Calculated properties

Task: estimate the r2SCAN meta-GGA result for As1 Nb1 Ti1 (#139).
Answer: compression modulus 170 GPa

Q: What does r2SCAN meta-GGA give for Eu1 N1 O2 Ta1 (#51)?
A: The compression modulus is 205 GPa.

Task: estimate the r²SCAN+rVV10 result for Ag1 Cd1 Se2 Tl1 (#156).
Answer: compression modulus 38 GPa

Task: estimate the r2SCAN meta-GGA result for Zr2TeSe (R3m).
Answer: compression modulus 105 GPa